rVV10 predicts that monoclinic Ge₂SSe₃ [Cm, #8] (biaxially strained by -3.6% in the (001) plane) has a cell volume per atom of 27.0 Å³ per atom. PBEsol gives NbRu3Co2 [P-6m2] a cell volume per atom of 13.1 Å³ per atom. HSE06 predicts that tetragonal Fr₂WOCl₅ [I4mm, #107] (biaxially strained by +2% in the (001) plane) has a cell volume per atom of 33.6 Å³ per atom. r2SCAN gives tetragonal Ta₂NbMo₃ [P4/mmm, #123] a cell volume per atom of 16.6 Å³ per atom. rVV10 predicts that trigonal ZrPtSSe₃ [P3m1, #156] has a cell volume per atom of 23.5 Å³ per atom. r2SCAN+rVV10+SOC gives orthorhombic SrPb₄Se₂S₃ [Immm, #71] a cell volume per atom of 27.5 Å³ per atom. LDA gives monoclinic In₂AgZn [Pm, #6] a cell volume per atom of 19.6 Å³ per atom. OFR2 predicts that tetragonal NbAl₃ [P4/mmm, #123] has a cell volume per atom of 16.3 Å³ per atom. WC predicts that BaSr3Pd [Pm-3m] has a cell volume per atom of 41.7 Å³ per atom. LDA predicts that rhombohedral KNa₂Au₃Sb₂ [R3̄m, #166] has a cell volume per atom of 24.2 Å³ per atom. LDA gives rhombohedral LaZnAuAg [R3m, #160] a cell volume per atom of 20.9 Å³ per atom. BEEF-vdW predicts that orthorhombic Rh₂Sn₃Pb [Fmm2, #42] has a cell volume per atom of 21.4 Å³ per atom.